crystal, space group, case, functional, remark, result
a-InGaZnO (In:Ga:Zn = 2:1:1), -, "In atom (bonded to 5 O; 2.57 Å from the defect) at an O vacancy holding one H (charge +1; as H on metal; the missing O was bonded to 2 In and 2 Zn; nearest metals Zn at 1.8 Å, Zn at 2.0 Å, In at 2.3 Å, In at 2.6 Å and Ga at 3.4 Å)", r2SCAN, "such values missed their lab check, which had only other elements; a learned potential made the glass", ¹¹⁵In nuclear quadrupole coupling constant (C_Q) -186 MHz; asymmetry parameter η of the electric field gradient tensor 0.61
sapphire (Al2O3), -, "missing aluminum atom (v_Al), charge 0, spin 3/2, about C3 symmetry, nucleus: Al with 6 O at 1.84 to 1.99 Å, 1.87 Å from the atom with the most spin, mean of 3 alike", DD-PBE0 on HSE06 geometries, the ground state is unsure, ²⁷Al quadrupolar coupling constant -2.26 MHz; integrated spin magnetization in the atom's Voronoi volume -0.005 electrons
Ag at the Σ11 (113)[1-10] symmetric tilt grain boundary in fcc Ir, -, "substitutional solute on the Ir site, 8.16 atoms nm⁻²", LAK + Landauer transport, the same calculation in r2SCAN missed its lab check on pure metals' clean boundaries; may not be converged, "increase in resistance-area product over the clean boundary 0.577 fΩ m²; area-specific resistance 0.876 fΩ m²; electron reflection coefficient R (mean) 63.7 %; area-normalised Landauer conductance, G/A 0.7277 ×10¹⁵ S/m²"
HfBr4 adsorbed on an amorphous Si3N4 surface carrying 4.3 NH2 and 4.3 NH groups per nm², -, associative (non-dissociative) adsorption at 0.86 nm⁻², r²SCAN+rVV10, "one small patch, and a learned potential made the glass; the surface is metastable, as it has a lower form; at best metastable, as a reacted form is lower in r2SCAN+rVV10", net Bader charge of the adsorbate -0.15 e; ΔE_vac on adsorption 1.79 eV
AuAl, "P2_1/m, monoclinic", "Al_Au-V_Au pair, cell_angle_beta 92", PBEsol + transition-state theory with r²SCAN vibrations, the same calculation in r2SCAN missed its lab check on diffusion in compounds; a lower path may exist; the path runs obliquely to this direction, log₁₀(D_def/(cm² s⁻¹)) at 300 °C across (001) -13.7
Rh(111) with adsorbed CH3CH2I, -, -, rev-vdW-DF2, -, minimum adsorbate–surface I–Rh distance 2.65 Å; C-H bond length of the adsorbed species 1.10 Å; intramolecular C–C bond length of the adsorbed species 1.50 Å; C-I bond length of the adsorbed species 2.28 Å
non-crystalline In-Ga oxide of metal composition In:Ga = 1:2, -, "O atom (neighbours Ga at 1.91 Å (which has 5 O), Ga at 1.93 Å (4 O), In at 2.21 Å (6 O), In at 2.35 Å (5 O); 2.06 Å from the defect) at an O vacancy (charge +2; the missing O was bonded to 1 In and 2 Ga; nearest metals In at 1.9 Å, Ga at 2.0 Å, Ga at 2.1 Å, In at 3.3 Å and In at 3.4 Å)", r2SCAN, "not checked against measurements; a learned potential made the glass; includes a lasting rearrangement of the glass; without the cell's charged background, about 0.2 eV higher per unit of positive charge; with the core hole its sign may differ", "initial-state O 1s core-level shift (CLS) from the mean O binding energy in the defect-free film 0.94 eV; O 1s binding energy shift in the initial-state approximation, relative to the same atom without the defect 1.02 eV"
Nb, "Im-3m, cubic", "vacancy-assisted titanium migration, substituting for Nb, as a complex with a vacant Nb site", RPBE on r²SCAN geometries, the same calculation in r2SCAN missed its lab check on differences between solutes, "Ea for diffusion, equilibrium cv 3.04 eV; activation energy of diffusion at a fixed vacancy concentration 0.43 eV"
the reaction Ni(Me-amd)2* + H* → Ni(Me-amd)* + HMe-amd* on Ni/Si-terminated NiSi(111), -, "HMe-amd: N,N'-dimethylacetamidine, Me-amd: N,N'-dimethylacetamidinate", r²SCAN+rVV10//rev-vdW-DF2, this method puts whole depositions too far uphill, ΔE_rxn (species adsorbed separately) -0.96 eV
gaseous CH3OO, -, name: methylperoxyl radical, ωB97M-V//ωB97X-D3(BJ), -, O 2p character of the orbital vacated on vertical ionization 92 %; root-mean-square radius of the orbital emptied on vertical ionisation 1.1 Å
intermediate of the gas-phase ligand exchange Ni(CH2CHCH2)Cp + AlCl3 → NiCpCl + Al(CH2CHCH2)Cl2, -, "spin multiplicity 1, containing both the breaking and the forming bonds", ωB97X-D3(BJ), spin-contaminated, Al–C separation for the bond created by the reaction 1.98 Å; Al–C Mayer BO (bond made in the reaction) 0.92
gaseous AlMe2(NHMe2), -, name: (dimethylamine)dimethylaluminium, ωB97M-V//ωB97X-D3(BJ), not checked against measurements, adiabatic ionization energy (AIE) 4.54 eV